Computed values

At the SevenNet-0 (machine-learned potential) level, the ScVGe4 (110) surface in F222 (6.5-Å-thick slab) shows a surface energy σ of 0.80 J/m^2.
According to PET-OMat-S (machine-learned potential), the (100) surface of RuRh5 in C2/m (22.7 Å film) has a surface energy σ of 2.40 J/m^2.